r²SCAN+D3(BJ) gives Nb replacing Ta (site 3 of 3) in O$_6$Ta$_3$W (R3, #146) (on 1 of 12 sublattice sites) a substitution energy of -1.0 eV.